First-principles data

r²SCAN+SOC predicts that the (101) surface of tetragonal Ag5Cu4 (I4/mmm) (11.3 Å film) has a density of states within about 0.2 eV of the Fermi energy of 0.291 states/eV per atom.
DFT (PBEsol) gives the (11-20) surface of RbTlI2 (R3m) (7.4 Å film) a surface energy γ of 0.16 J/m².
revPBE0 predicts that Zr(Y) in cubic Ba2YOsO6 (Fm-3m) (1 in 4) (remark: not the ground state; doubtful: differences from other cells or methods may come from unequal k-meshes, smearings or other settings) has a maximum spin magnetic moment on a single atom of 1.934 μ_B.
DFT (r2SCAN) gives RbCuCl3 (I4/mcm) a calculated electronic band gap of 0.00 eV.
DFT (r2SCAN) predicts that V(Zn)× (site 1 of 3) in trigonal Zn6S5Se (P31m) (36-atom cell) has a mean radial shift ⟨Δr⟩ of the defect's first neighbours (negative if inward) of -0.024 Å and a maximum displacement of a host atom from its unrelaxed position of 0.072 Å.
rev-vdW-DF2 predicts that triclinic V2Se3SN6Cl4 (P1) has a cell volume per atom of 19.0 Å^3/atom.
hybrid DFT (HSE06) gives P substituting for C (site 2 of 2) in LiC2O2 (C2/m) (1 in 20) an a of 7.624 Å, a unit-cell edge length b of 9.515 Å, a unit cell dimension c of 3.377 Å, a mean distance between the dopant and the closest atom of 1.513 Å and a ΔV_atom/V_atom of 3.507 %.
PET-MAD-S 1.6 (machine-learned potential) gives the (110) surface of NbPd (P4/mmm) (5.9 Å film) a surface energy γ of 2.55 J/m².
r²SCAN+rVV10 predicts that Mo(Al)× (next to 4 Al, 2 Mo, 2 Nb and 4 Ni) in tetragonal NbMoNi2Al4 (P-4m2) (32-atom cell, from the pure elements) has an energy of formation of 0.82 eV.
r²SCAN+SOC gives the (010) surface of orthorhombic Pt5Al (Cmmm) (5.8 Å film) a density of states within about 0.2 eV of the Fermi energy of 0.831 states/eV per atom.
DFT (PBEsol) gives the (110) surface of tetragonal YTi2Co3 (P4/mmm) (6.3 Å film) a surface energy γ of 1.74 J/m².
hybrid DFT (HSE06) predicts that triclinic Mg5Pd4In4 (P-1) has a density of states within about 0.4 eV of the Fermi energy of 0.222 states/eV per atom.
PET-OMat-S (machine-learned potential) gives the (110) surface of tetragonal Mg3HfPd4 (P4/mmm) (6.9 Å film) a surface energy γ of 1.12 J/m².
CAM-B3LYP gives I(Te) (6-fold site) in rhombohedral Te4O9 (R-3) (1 in 8) (remark: doubtful) a calculated maximum bandgap in the neighbourhood of the Fermi energy of 3.443 eV.
r²SCAN+SOC predicts that Al(P)× (next to 2 Al and 2 B) in monoclinic GaAl3B2P6 (C2) (36-atom cell, from the pure elements) (remark: doubtful: it includes the strain energy of another functional's geometry) has an energy of formation of 2.53 eV.
hybrid DFT (HSE06) gives vanadium incorporated on the Ta sublattice in tetragonal TaNi (P4/nmm) (1 in 16) a density of states within about 0.4 eV of the Fermi energy of 0.404 states/eV per atom.
DFT (r2SCAN) gives cubic V6PtIn (Pm-3) a density of states within about 0.4 eV of the Fermi energy of 1.153 states/eV per atom.
HISS predicts that Ga(Co) in rhombohedral Mg2FeCo3 (R-3m) (1 in 12) (remark: doubtful: the result may owe much to the strain of another method's geometry) has a density of states within about 0.4 eV of the Fermi energy of 0.247 states/eV per atom, a spin polarisation of the electronic states near the Fermi level of -3.54 %, a total spin magnetic moment of the cell of 30.26 μ_B and a maximum spin magnetic moment on a single atom of 3.080 μ_B.
DFT (PBEsol) gives the (0001) surface of Fe9PtPd2 (P-3m1) (19.1 Å film) a density of states within about 0.2 eV of the Fermi energy of 1.137 states/eV per atom, a spin polarisation of the electronic states near the Fermi level of -63.11 % and a maximum spin magnetic moment on a single atom of 2.836 μ_B.
DFT (r2SCAN) gives Sn substituting for Al in Ga3AlP3Sb (Amm2) (1 in 4) a ΔE_sub of 1.97 eV.
hybrid DFT (HSE06) predicts that Re(In) in D022 Pd3In (1 in 8) has a density of states within about 0.4 eV of the Fermi energy of 0.348 states/eV per atom.
DFT (PBEsol) predicts that tetragonal NaAgInGaTe4 (I-4) has a K0 of 36 GPa.
optB86b-vdW predicts that orthorhombic Ta5WRu6 (Immm) has a calculated electronic band gap of 0.00 eV.
DFT (PBEsol) predicts that the (010) surface of orthorhombic AgAl3 (Pmmn) (4.0 Å film) (remark: doubtful) has a density of states within about 0.2 eV of the Fermi energy of 0.563 states/eV per atom.
DFT-LDA predicts that the (100) surface of orthorhombic ZrPd2Cu (Pmmn) (9.1 Å film) has an electron work function of 4.70 eV.
hybrid DFT (HSE06) gives V(Pb)× (site 1 of 2) in orthorhombic CaPb4S5 (Immm) (30-atom cell, from the pure elements) (remark: doubtful: it includes the strain energy of another functional's geometry) an energy of formation of 2.95 eV.
hybrid DFT (HSE06) predicts that Nb2Co3Al (P63/mmc) has a cell volume per atom of 12.8 Å^3/atom.
HSE06+D3 predicts that a nanosheet of orthorhombic AsO2 (Pnma) (2 layers) has an electron affinity of 4.54 eV.
rev-vdW-DF2 gives the (10-11) surface of rhombohedral WB2 (R-3m) (12.3 Å film) (remark: doubtful: it includes the strain energy of another functional's geometry) a surface energy γ of 3.20 J/m².
DFT (r2SCAN) predicts that tetragonal Ti3RhPt2 (P4/mmm) has a formation energy of -0.90 eV/atom.
PBEsol+DMFT predicts that the (100) surface of tetragonal Mo2CoNi (I4/mmm) (3.7 Å film) has a largest lasting magnetic moment of any d shell in the paramagnetic regime of 0.242 μ_B, a max. instantaneous d moment of 1.833 μ_B and a mass enhancement m*/m of 1.351.
DFT (r2SCAN) predicts that the (110) surface of HfZrAuAg (P4mm) (4.9 Å film) has a surface energy γ of 1.59 J/m².